Within DFT (r2SCAN), the C_S–v_S center in 2H-MoS2 (2H polytype, at the measured lattice, charge -1, Cs but nearly C3v symmetry, local vibrational mode: the 2nd highest of 3) is found to have a change in harmonic wavenumber when the defect's carbon-12 atom is replaced by carbon-13 of -26.3 cm⁻¹. The C_Si–C_Si center in 4H-SiC (P6_3mc, #186) (4H polytype, charge +1, C1 symmetry, local vibrational mode: the 4th highest of 5, in a phonon gap) was studied in DFT (r2SCAN) (remark: its lab check passed, but had no case like this), where its harmonic isotopic shift Δν of the doubly labelled ¹³C₂ defect relative to the ¹²C₂ defect equals -3.6 cm⁻¹. Within DFT (r2SCAN), the O_N–O_N center in wurtzite AlN (P6_3mc, #186) (charge -2, C1 symmetry, local vibrational mode: the only one, mainly a stretch of Al-O) (remark: may lie within the host's longitudinal optical band) is found to have a change in harmonic vibrational wavenumber when oxygen-18 replaces both oxygen-16 atoms of the defect of -20.8 cm⁻¹ and a harmonic wavenumber shift on replacing a nearby ¹⁴N with ¹⁵N of -9.5 cm⁻¹. Within DFT (r2SCAN), the C_O–Cu_i center in α-Al2O3 (R-3c, #167) (charge 0, C1 symmetry, local vibrational mode: the highest of 2) (remark: its lab check passed, but had no case like this) is found to have a change in harmonic wavenumber when the defect's carbon-12 atom is replaced by carbon-13 of -28.9 cm⁻¹. Within DFT (r2SCAN), the N_Ge–O_i center in diamond-cubic Ge (at the measured lattice, charge +1, Cs symmetry, local vibrational mode: the highest of 5, an asymmetric Ge-O-Ge stretch) is found to have a change in harmonic vibrational frequency upon ¹⁸O labeling of the ¹⁶O atom of the defect of -43.9 cm⁻¹. Within DFT (r2SCAN), Ge on C's site next to interstitial C in C (Fd-3m) (charge -1, Cs symmetry, local vibrational mode: the 2nd highest of 5 found about its light atoms) (remark: the defect has a further local mode, which wasn't calculated) is found to have a change in harmonic wavenumber when the defect's carbon-12 atom is replaced by carbon-13 of -33.6 cm⁻¹. Within DFT (r2SCAN), La on Hf's site next to interstitial H in monoclinic HfO2 (P21/c) (charge +1, C1 symmetry, local vibrational mode: the 2nd highest of 2, a bend or wag of H across its bond to O) is found to have a change in harmonic vibrational frequency on ¹⁸O labelling of one ¹⁶O lying 0.98 Å from the H of the defect of -3.3 cm⁻¹. The Si_Zn–v_Zn center in wurtzite ZnO (charge 0, C1 symmetry, local vibrational mode: the 2nd highest of 5 found about its light atoms, mainly a stretch of O-Si) was studied in DFT (r2SCAN) (remark: its lab check passed, but had no case like this; further local modes may be missing), where its change in harmonic wavenumber when the defect's silicon-28 atom is replaced by silicon-30 equals -12.0 cm⁻¹ and its change in harmonic vibrational frequency on ¹⁸O labelling of one ¹⁶O lying 1.67 Å from the Si of the defect equals -13.9 cm⁻¹. Within DFT (r2SCAN), the N_Te–v_Te center in zinc-blende ZnTe (charge +1, Cs symmetry, local vibrational mode: the 3rd highest of 6 found about its light atoms, mainly a stretch of Zn-N) (remark: the structure may be metastable in r2SCAN; further local modes may be missing) is found to have a ν_harm(¹⁵N) − ν_harm(¹⁴N) for isotopic substitution of the defect N of -14.7 cm⁻¹. Within DFT (r2SCAN), the C_As–Te_As center in ZB GaAs (charge 0, Cs symmetry, local vibrational mode: the highest of 3, mainly a stretch of Ga-C) is found to have a change in harmonic wavenumber when the defect's carbon-12 atom is replaced by carbon-13 of -21.6 cm⁻¹.